DFT results

Bi4In8Ga4O21 in Cm, no. 8
functional: PBEsol
bulk modulus K: 120 GPa

VZn2Al in P4/mmm, no. 123
functional: r2SCAN
bulk modulus K: 104 GPa

Cu2MgGeO4 in C2/m, no. 12
functional: r2SCAN
bulk modulus K: 147 GPa

Li2NiSi in F-43m
functional: r2SCAN
bulk modulus K: 90 GPa

Na2CaTe in I4/mmm, no. 139
functional: r²SCAN+rVV10
bulk modulus K: 17 GPa

In4Te2S in Pnnm, no. 58
functional: r²SCAN+rVV10
bulk modulus K: 32 GPa

WBO3 in R-3c
functional: r2SCAN
bulk modulus K: 200 GPa

Ti2SeS3 in P-3m1, no. 164
functional: r²SCAN+rVV10
bulk modulus K: 40 GPa

Tl3AsS3 in R3m, no. 160
functional: r²SCAN+rVV10
bulk modulus K: 26 GPa

BaCu30O16 in C222
functional: r²SCAN+U
bulk modulus K: 102 GPa

TlBaYSi3O9 in P-1, no. 2
functional: r2SCAN
bulk modulus K: 88 GPa

Fr2Cs2Se in R-3m, no. 166
functional: r2SCAN
bulk modulus K: 4 GPa

Cs5SnBi2P in Pnma, no. 62
functional: r²SCAN+rVV10
bulk modulus K: 14 GPa

PbCoSiO4 in P21
functional: r²SCAN+U
bulk modulus K: 58 GPa

GeAs2Te4 in R-3m, no. 166
functional: r²SCAN+D4
bulk modulus K: 37 GPa

PdCu6Zn in Fm-3m, no. 225
functional: r2SCAN
bulk modulus K: 159 GPa